Crystal  Space group  Case  Theory  Remark  Result
amorphous In-Ga oxide (In:Ga = 3:1)  -  O atom (bonded to 2 In and 1 Ga; 2.69 Å from the defect) at an O vacancy holding one H (charge +1; as H on metal; the missing O was bonded to 3 In and 1 Ga; nearest metals In at 2.1 Å, In at 2.4 Å, In at 2.5 Å, Ga at 3.2 Å and Ga at 3.4 Å)  DFT (r2SCAN)  not checked against measurements; a learned potential made the glass; includes a lasting rearrangement of the glass; without the cell's charged background, about 0.2 eV higher per unit of positive charge; with the core hole its sign may differ  initial-state ΔBE(O 1s) vs. the O mean in the defect-free film -0.18 eV; change in the atom's initial-state O 1s binding energy on introducing the defect 0.18 eV
polar orthorhombic (Pca21) Hf0.5Zr0.5O2 with La on 12.5% of the cation sites and compensating vacancies on 3.12% of the O sites  -  (111) thin film under 0% epitaxial strain, equal biaxial, one Hf14Zr14La4O62 SQS supercell, single-domain, Cartesian 1 along the longest lattice vector of the polar cell, 3 along +P with fluorite as the zero of polarization  DFT (PBEsol)  not checked against measurements; functionals disagree widely  33 component of the piezoelectric stress tensor e -0.45 C/m2
P21/c ZrO2 with 12.5% of the cations replaced by Sc, charge-balanced by O vacancies at 3.12% site concentration  -  unstressed, disorder represented by a single Zr28Sc4O62 quasirandom cell  HSE06 on r²SCAN+rVV10 geometries  not checked against measurements; the polar phase is strongly distorted  top of the occupied states relative to that of the polar Pca2_1 phase, anion-aligned 0.03 eV; CBM relative to the polar Pca21 phase's CBM, anion-aligned -0.23 eV
vapor-phase ligand metathesis of Si(OCH3)4 with BH3 giving SiH(OCH3)3 and BH2OCH3  -  -  r²SCAN-D4//ωB97X-D3(BJ)  not checked against measurements  activation enthalpy ΔH‡ at 298 K for the singlet pathway from isolated reactants -5.1 kJ mol⁻¹
CH3C adsorbed on Si-terminated ZrSi2(021) (axes c < a < b)  -  -  rev-vdW-DF2  this method missed its lab check  E_f (vs. CH4(g), H2(g)) 1.46 eV
bare Ru(0001)  -  reaction RuO4 → RuO3* + O* at a full inhibitor layer of benzenethiol (bound by PhSH → C6H5* + S* + ½ H2; 1.9 per nm²), 1.57 nm² cell  r²SCAN+rVV10  -  QTAIM charge of the reacting O atom at the transition state -0.90 e
amorphous InGaZnO4 of low density (4.75 g/cm³)  -  O atom (bonded to 2 In and 1 Ga; 3.14 Å from the defect) at an O vacancy holding one H (charge -1; as H on metal; the missing O was bonded to 1 In, 1 Ga and 1 Zn; nearest metals In at 2.0 Å, Zn at 2.0 Å, Ga at 2.0 Å, Ga at 3.0 Å and Zn at 3.7 Å)  HSE06 on r²SCAN geometries  such values missed their lab check; a learned potential made the glass; it may ionize in a larger cell; metals trap two of the electrons, and in HSE06 such forms are almost never as stable as charge +1  ¹⁷O QCC (C_Q) -5.60 MHz
short-circuited Ru(0001)/Pca2_1-ZrO2(001)/Ru(0001) heterostructure  -  hcp ruthenium constrained to the film's in-plane cell, film 8 cationic layers thick, one domain, sharp interfaces, polarization defined against the cubic fluorite parent  RPBE on r²SCAN+rVV10 geometries  the same calculation in r2SCAN+rVV10 missed its lab check; the electrode is strained by up to 5.5%; includes any change in the interface's bonding  n-type Schottky barrier for P away from the electrode relative to P toward it -0.18 eV
scandium trialuminide  Pm-3m  Ge substituting for Sc at the (111) superlattice intrinsic stacking fault (SISF), one half-crystal displaced by 1/3[-1-12] relative to the other  DFT (r2SCAN)  -  Bader charge of Ge at the site nearest the fault plane -0.95 e; nearest-neighbor distance of Ge on the site nearest the fault plane 2.763 Å; Bader charge of Ge far from the fault -0.93 e; nearest-neighbor distance of Ge far from the fault 2.711 Å; relaxation volume far from the fault 1.6 Å³
gaseous PtH(NH2)Cl2(CO)  -  -  ωB97X-D3(BJ)  -  dipole moment 1.08 D
amorphous SiCN:H with a hydrogen content of 39 at.% (simulation cell Si36N22C28H54)  -  reaction Si-C + H2O → Si-OH + H-C of one molecule with one Si-C bond, for cleavage of one typical 1.85 Å bond between the Si under attack (bound to 1 H, 1 N, 2 C) and the departing C (bound to 1 H, 3 Si, at 106°, 110° and 116° to that bond)  rev-vdW-DF2 on r²SCAN+rVV10 geometries  not checked against measurements; the glass is a bond-switching model  ΔE(free molecule + empty glass → pre-reaction complex) -0.59 eV
gas-phase dissociative electron attachment e⁻ + InF3(PMe3) → InF2(PMe3)⁻ + F  -  -  B2GP-PLYP-D3(BJ)//ωB97X-D3(BJ)  not checked against measurements  0 K thermochemical threshold energy 2.49 eV